monoclinic HfO2 (P21/c), Mg on Hf's site next to interstitial Li, charge 0, spin 1/2, about C1 symmetry, nucleus: O with 3 Hf at 2.03 to 2.15 Å, 2.83 Å from the atom with the most spin | r²SCAN on HSE06 geometries (remark: this charge is never the stable one) | nuclear quadrupole coupling constant of ¹⁷O -1.07 MHz | net spin within the atom's Voronoi cell 0.050 electrons
alpha-alumina (R3̄c), lanthanum substitutional on aluminum adjacent to a missing oxygen atom, charge -1, spin 1/2, about C1 symmetry, nucleus: O with 3 Al at 1.79 to 1.90 Å and 1 La at 2.45 Å, 2.45 Å from the atom with the most spin | r²SCAN on HSE06 geometries | nuclear quadrupole coupling constant of ¹⁷O 2.74 MHz | net spin within the atom's Voronoi cell 0.048 electrons
monoclinic ZrO2 (P21/c), Se on O's site, charge -1, spin 1/2, on the O site with 3 Zr at a mean 2.09 Å, about C1 symmetry, nucleus: O with 4 Zr at 2.14 to 2.22 Å, 2.16 Å from the atom with the most spin | r²SCAN on HSE06 geometries | nuclear quadrupole coupling constant of ¹⁷O -0.91 MHz | net spin within the atom's Voronoi cell 0.033 electrons